Eu₂OsGa₆Al₂ (space group P4/mmm) / PBE+U / mean atomic volume: 20.2 Å^3/atom